DFT results

At the r²SCAN level, D019 Al3Y(0001) with one adsorbed H atom per cell (137 Å² surface cell) (remark: not checked against measurements) shows a fraction of reflected electrons that keep their in-plane wavevector of 0.70 and a fraction of electrons reflected into another band of 0.29.

According to r²SCAN, Si-adsorbed hcp Ru(11-20) surface with one Si adatom per surface cell (surface area per cell: 80 Å²) (remark: not checked against measurements) has a fraction of reflected electrons that keep their in-plane wavevector of 0.65 and a fraction of electrons reflected into another band of 0.49.

At the r²SCAN level, bcc W(110) with one adsorbed Cl atom per cell (114 Å² surface cell) (remark: not checked against measurements) shows a fraction of reflected electrons that keep their in-plane wavevector of 0.86 and a fraction of electrons reflected into another band of 0.11.

At the r²SCAN level, bcc W(100) under a thin melt-quenched Ta layer (film areal density 30×10¹⁴ cm⁻², averaged over 2 structural models, A = 161 Å²) (remark: not checked against measurements; a learned potential made the layer; the bare face reconstructs in this cell; so thin a layer can crystallize, which makes the result depend on the cell; the samples are probably one ordered structure) shows a fraction of reflected electrons that keep their in-plane wavevector of 1 and a fraction of electrons reflected into another band of 0.33.

According to r²SCAN, face-centered cubic Al(100) with one adsorbed F atom in each surface cell (surface area per cell: 128 Å²) (remark: not checked against measurements) has a fraction of reflected electrons that keep their in-plane wavevector of 0.89 and a fraction of electrons reflected into another band of 0.01.

According to r²SCAN, atomically rough fcc Rh(111) (Rh adatoms on random lattice sites, θ = 0.5 ML) (sample-averaged (N = 2), 100 Å² surface area per cell) (remark: not checked against measurements) has a fraction of reflected electrons that keep their in-plane wavevector of 0.25 and a fraction of electrons reflected into another band of 0.51.

At the r²SCAN level, fcc Rh(111) under a thin melt-quenched SiOCH layer (layer of 55 atoms per nm², mean of 2 samples, 100 Å² surface cell) (remark: not checked against measurements; a learned potential made the layer) shows a fraction of reflected electrons that keep their in-plane wavevector of 0.36 and a fraction of electrons reflected into another band of 0.47.

According to r²SCAN, fcc Ir(100) roughened by a half-monolayer strip of its own atoms between two straight steps (step separation ~13.6 Å, 74 Å² surface supercell) (remark: not checked against measurements) has a fraction of reflected electrons that keep their in-plane wavevector of 0.38 and a fraction of electrons reflected into another band of 0.32.

At the r²SCAN level, Si-terminated C54 TiSi2(010) with one adsorbed C atom per cell (cut with its top layer 0.72 Å above the next (Ti) layer, 163 Å² surface cell, with a the shortest axis and c the longest) (remark: not checked against measurements; the bare face reconstructs in this cell) shows a fraction of reflected electrons that keep their in-plane wavevector of 0.44 and a fraction of electrons reflected into another band of 0.47.

According to r²SCAN, fluorite CoSi2(110) with one adsorbed Cl atom per cell (120 Å² surface cell) (remark: not checked against measurements; the bare face reconstructs in this cell) has a fraction of reflected electrons that keep their in-plane wavevector of 0.74 and a fraction of electrons reflected into another band of 0.38.

At the r²SCAN level, θ-CuAl2(100) (Al-terminated) with one O_ads per cell (as-cut spacing of 1.09 Å from the top layer to the (Al) layer below, A = 115 Å² per surface cell) (remark: not checked against measurements; the bare face reconstructs in this cell; includes a change of the whole surface's reconstruction) shows a fraction of reflected electrons that keep their in-plane wavevector of 0.59 and a fraction of electrons reflected into another band of 0.34.

At the r²SCAN level, fcc Rh(100) capped with a thin melt-quenched SiC layer (film areal density 43×10¹⁴ cm⁻², averaged over 2 structural models, A = 116 Å²) (remark: not checked against measurements; a learned potential made the layer) shows a fraction of reflected electrons that keep their in-plane wavevector of 0.62 and a fraction of electrons reflected into another band of 0.33.

According to r²SCAN, thin melt-and-quench SiO2 overlayer on the (111) surface of bcc Mo (film areal density 39×10¹⁴ cm⁻², averaged over 2 structural models, A = 155 Å²) (remark: not checked against measurements; a learned potential made the layer) has a fraction of reflected electrons that keep their in-plane wavevector of 0.53 and a fraction of electrons reflected into another band of 0.50.

According to r²SCAN, the rough (110) surface of CsCl-type OsAl with 0.5 ML of self-adatoms on random lattice sites (sample-averaged (N = 2), 102 Å² surface area per cell) (remark: not checked against measurements; the bare face reconstructs in this cell) has a fraction of reflected electrons that keep their in-plane wavevector of 0.41 and a fraction of electrons reflected into another band of 0.45.

At the r²SCAN level, NiAl(110) in the CsCl structure with 4.3 × 10^14 Cl atoms/cm², deposited at random and then annealed (sample-averaged (N = 2), 93 Å² surface area per cell) (remark: not checked against measurements) shows a fraction of reflected electrons that keep their in-plane wavevector of 0.54 and a fraction of electrons reflected into another band of 0.12.

At the r²SCAN level, hcp Ru(10-10) under a thin melt-quenched SiOCH layer (layer of 63 atoms per nm², mean of 2 samples, cut with its top layer 0.78 Å above the next, 92 Å² surface cell) (remark: not checked against measurements; a learned potential made the layer) shows a fraction of reflected electrons that keep their in-plane wavevector of 0.37 and a fraction of electrons reflected into another band of 0.58.

At the r²SCAN level, Os2Al3-type Ru2Al3(110) with one F adatom per surface cell (surface area per cell: 155 Å²) (remark: not checked against measurements) shows a fraction of reflected electrons that keep their in-plane wavevector of 0.81 and a fraction of electrons reflected into another band of 0.43.

According to r²SCAN, bcc Mo(211) with one adsorbed Ti atom per cell (146 Å² surface cell) (remark: not checked against measurements) has a fraction of reflected electrons that keep their in-plane wavevector of 0.63 and a fraction of electrons reflected into another band of 0.32.

According to r²SCAN, MnP-type NiSi(010) with one C adatom per surface cell (surface area per cell: 114 Å²) (remark: not checked against measurements) has a fraction of reflected electrons that keep their in-plane wavevector of 0.53 and a fraction of electrons reflected into another band of 0.48.

According to r²SCAN, Al-terminated CsCl-type NiAl(111) under a thin melt-quenched Al2O3 layer (film areal density 51×10¹⁴ cm⁻², averaged over 2 structural models, A = 128 Å²) (remark: not checked against measurements; a learned potential made the layer) has a fraction of reflected electrons that keep their in-plane wavevector of 0.49 and a fraction of electrons reflected into another band of 0.14.

According to r²SCAN, the rough (110) surface of CsCl-type RhAl with 0.25 ML of self-adatoms on random lattice sites (sample-averaged (N = 2), 100 Å² surface area per cell) (remark: not checked against measurements; a wider cell would probably scatter more) has a fraction of reflected electrons that keep their in-plane wavevector of 0.65 and a fraction of electrons reflected into another band of 0.27.

According to r²SCAN, Al-terminated θ-CuAl2(110) under a thin melt-quenched SiO2 layer deposited with about 4 extra O atoms per nm² (layer of 43 atoms per nm², mean of 2 samples, cut with its top layer 1.35 Å above the next (Al) layer, termination variant 1, 163 Å² surface cell) (remark: not checked against measurements; a learned potential made the layer) has a fraction of reflected electrons that keep their in-plane wavevector of 0.43 and a fraction of electrons reflected into another band of 0.43.

According to r²SCAN, hcp Ru(0001) under a graphene monolayer (surface area per cell: 101 Å²) (remark: not checked against measurements) has a fraction of reflected electrons that keep their in-plane wavevector of 0.74 and a fraction of electrons reflected into another band of 0.25.

According to r²SCAN, CsCl-type RuAl(110) with one O adatom per surface cell (surface area per cell: 101 Å²) (remark: not checked against measurements) has a fraction of reflected electrons that keep their in-plane wavevector of 0.71 and a fraction of electrons reflected into another band of 0.37.

According to r²SCAN, Si-terminated fluorite NiSi2(111) under a thin melt-quenched Ru layer (30 added atoms per nm², averaged over 2 structures, slab cut so its surface layer lies 0.78 Å above the subsurface (Ni) layer, lateral cell area 151 Å²) (remark: not checked against measurements; a learned potential made the layer; so thin a layer can crystallize, which makes the result depend on the cell) has a fraction of reflected electrons that keep their in-plane wavevector of 0.55 and a fraction of electrons reflected into another band of 0.39.

According to r²SCAN, fcc Cu(110) capped with a thin melt-quenched SiO2 layer (film areal density 39×10¹⁴ cm⁻², averaged over 2 structural models, A = 108 Å²) (remark: not checked against measurements; a learned potential made the layer) has a fraction of reflected electrons that keep their in-plane wavevector of 0.65 and a fraction of electrons reflected into another band of 0.00.

At the r²SCAN level, Si-terminated fluorite NiSi2(111) roughened by 0.75 monolayer of its own atoms on random lattice sites (mean of 2 samples, cut with its top layer 0.78 Å above the next (Ni) layer, 151 Å² surface cell) (remark: not checked against measurements) shows a fraction of reflected electrons that keep their in-plane wavevector of 0.60 and a fraction of electrons reflected into another band of 0.33.

According to r²SCAN, Al-terminated C2/m CuAl(001) roughened by 0.5 monolayer of its own atoms on random lattice sites (mean of 2 samples, cut with its top layer 0.22 Å above the next (Al) layer, termination variant 1, 146 Å² surface cell, cell with β = 125°) (remark: not checked against measurements; the bare face reconstructs in this cell) has a fraction of reflected electrons that keep their in-plane wavevector of 0.27 and a fraction of electrons reflected into another band of 0.60.

At the r²SCAN level, fcc Cu(111) capped with a thin melt-quenched AlN layer (film areal density 43×10¹⁴ cm⁻², averaged over 2 structural models, A = 89 Å²) (remark: not checked against measurements; a learned potential made the layer; a lower electronic state was found but not used) shows a fraction of reflected electrons that keep their in-plane wavevector of 0.48 and a fraction of electrons reflected into another band of 0.00.

At the r²SCAN level, atomically rough fcc Cu(111) (Cu adatoms on random lattice sites, θ = 0.25 ML) (sample-averaged (N = 2), 89 Å² surface area per cell) (remark: not checked against measurements) shows a fraction of reflected electrons that keep their in-plane wavevector of 0.51 and a fraction of electrons reflected into another band of 0.00.

At the r²SCAN level, L10 TiAl(111) with one adsorbed C atom per cell (surface area per cell: 111 Å²) (remark: not checked against measurements) shows a fraction of reflected electrons that keep their in-plane wavevector of 0.46 and a fraction of electrons reflected into another band of 0.07.

At the r²SCAN level, Si-terminated C54 TiSi2(010) under a thin melt-quenched SiO2 layer (layer of 39 atoms per nm², mean of 2 samples, cut with its top layer 0.72 Å above the next (Ti) layer, 163 Å² surface cell, with a the shortest axis and c the longest) (remark: not checked against measurements; a learned potential made the layer; the bare face reconstructs in this cell) shows a fraction of reflected electrons that keep their in-plane wavevector of 0.36 and a fraction of electrons reflected into another band of 0.52.